charge-compensated Al/Ti co-doped polar orthorhombic Hf0.5Zr0.5O2 (Pca2_1) with Al on 6.25% and Ti on 3.12% of cation sites and vacancies on 1.56% of O sites, stress-free, one quasi-random Zr15Hf14Al2TiO63 cell, single domain, axis 1 the long one and 3 along the polarization as counted from fluorite
functional: DFT-LDA
remark: not checked against measurements
piezoelectric constant d33,f of a clamped film (along c): -3.50 pm/V

an O vacancy with added H near the interface of amorphous ZrO2 on amorphous SiO2, 1.2 Å into the amorphous ZrO2 from interface 1
functional: HSE
remark: one site in one model; the passivant doesn't stay bonded at the defect; this method missed its lab check
isotropic Zr-91 hyperfine coupling of the atom with the most spin (charge state +2): 39.7 MHz

ordered Mg0.5Zn0.5O (Pmc2_1, #26), Au substituting for Zn, an ordered alloy
functional: r2SCAN with HSE06 band edges
remark: spin-orbit coupling matters here, and is left out; less sure for a partly filled d or f shell; the host's gap may be too narrow; this method missed its lab check
transition level above valence band (+2/+1): 0.94 eV
transition level below conduction band (+2/+1): 2.93 eV
transition level above valence band (+1/0): 1.20 eV
transition level below conduction band (+1/0): 2.67 eV
transition level above valence band (0/-1): 2.22 eV
transition level below conduction band (0/-1): 1.65 eV

2H-MoS2 (P63/mmc), Cu on Mo's site
functional: HSE
remark: a less sure level; less sure for a partly filled d or f shell; a charge may not be stable; this method missed its lab check
transition level above valence band (-1/-2): 1.09 eV
transition level below conduction band (-1/-2): 0.26 eV

intermediate in the gas-phase exchange of ligands between Ti(CH3)Cl3 and AlI3 to give Ti(CH3)Cl2I and AlClI2, singlet, with both the old and the new bonds
functional: ωB97X-D3(BJ)
Ti-Cl distance (bond that the reaction breaks): 2.52 Å
Ti-Cl Mayer bond order (bond that the reaction breaks): 0.54
Al-I distance (bond that the reaction breaks): 2.58 Å
Al-I Mayer bond order (bond that the reaction breaks): 0.72
Ti-I distance (bond that the reaction forms): 2.75 Å
Ti-I Mayer bond order (bond that the reaction forms): 0.72

wurtzite AlN (P6_3mc, #186), Ni substituting for Al, charge +1, spin 1, about C3v symmetry, nucleus: N with 1 Ni at 1.93 Å and 3 Al at 1.94 Å, 1.93 Å from the atom with the most spin
functional: r2SCAN on HSE06 geometries
remark: may be spin-contaminated
quadrupole coupling eQVzz/h of ¹⁴N: 4.58 MHz
net spin on the atom (in its Voronoi cell): -0.074 electrons

H-saturated Si(100)-2×1 (two H per dimer, one on each Si), reaction Si-H* + B(OiPr)3 → Si-B(OiPr)2* + iPrOH (ligand exchange on a hydrogen-ended surface), 1.18 nm² cell
functional: r2SCAN+rVV10
zero-point correction to the activation barrier (from the adsorbed state): 0.01 eV
zero-point correction to the transition-state energy (relative to the separated reactants): 0.01 eV
zero-point correction to the adsorption energy before reaction: 0.00 eV
zero-point correction to the reaction energy (from the separated reactants to the separated products): 0.05 eV

SiHCl3 adsorbed on Si-terminated TaSi2(10-12) precovered with 7.9 CH3 per nm², 1.53 nm² cell
functional: rev-vdW-DF2
remark: the surface itself rearranges; the layer has a lower arrangement that the search missed
net Bader charge on the adsorbate: 0.00 e
work function change on adsorption: -0.34 eV
highest harmonic wavenumber of the adsorbate: 2238 cm-1

4H-CSi, Al substituting for C, on the quasi-cubic site of C, net spin 1 μB at charge +2 and 2 μB at charge +1, in a metastable form at charge +1
functional: HISS
remark: the same atoms are lower as another defect; the spin is unsure; such values missed their lab check
vertical emission energy if radiative (electron capture at charge +2): 1.23 eV
vertical photoionization energy (electron release from charge +1): 3.18 eV
vertical emission energy if radiative (hole capture at charge +1): 0.50 eV
vertical photoionization energy (hole release from charge +2): 2.45 eV

amorphous Ga-Zn oxide (Ga:Zn = 1:1), O atom (bonded to 1 Ga and 3 Zn; 3.90 Å from the defect) at interstitial H (charge -1; as a hydroxyl; nearest metals Ga at 2.5 Å, Zn at 2.6 Å, Zn at 2.7 Å, Ga at 2.7 Å and Ga at 3.6 Å)
functional: r²SCAN
remark: such values missed their lab check; a learned potential made the glass; metals trap two of the electrons; includes a lasting rearrangement of the glass
quadrupole coupling C_Q of ¹⁷O: 1.83 MHz
field-gradient asymmetry η: 0.85

amorphous In-Ga-Zn oxide (In:Ga:Zn = 2:1:3), Ga atom (bonded to 4 O; 3.11 Å from the defect) at interstitial H (charge -1; as a hydroxyl; nearest metals Zn at 2.6 Å, Zn at 2.6 Å, In at 2.6 Å, In at 2.8 Å and In at 2.8 Å)
functional: r²SCAN
remark: not checked against measurements; a learned potential made the glass; it may ionize in a larger cell; metals trap two of the electrons, and in HSE06 such forms are almost never as stable as charge +1; includes a lasting rearrangement of the glass; without the cell's charged background, about 0.2 eV higher per unit of positive charge; with the core hole its sign may differ
initial-state Ga 1s binding-energy shift (relative to its element's mean in the defect-free film): 0.08 eV
initial-state Ga 1s binding-energy shift (relative to the same atom without the defect): -0.04 eV

exchange reaction TiH2Br2(g) + BH3(g) → TiH3Br(g) + BH2Br(g)
functional: PW6B95-D3(BJ)//ωB97X-D3(BJ)
remark: not checked against measurements
reaction enthalpy at 298 K: 118.8 kJ/mol